DFT results

AlIn$_{2}$Te$_{4}$ [No. 121] was studied in DFT (r2SCAN) (remark: doubtful: it relaxed to a cell whose proportions differ from the given one's by over 8%), where its near-Fermi-level density of states (DOS, window half-width ≈ 0.2 eV) equals 0.364 states/eV per atom, its C11 equals 40.36 GPa, its C12 equals 16.04 GPa, its C13 equals 16.84 GPa, its C33 equals 15.87 GPa and its C44 equals 14.74 GPa.
The (111) surface of YbPb3 [Pm-3m] (5.6 Å film) was studied in hybrid DFT (HSE06) (remark: doubtful), where its near-Fermi-level density of states (DOS, window half-width ≈ 0.2 eV) equals 0.477 states/eV per atom.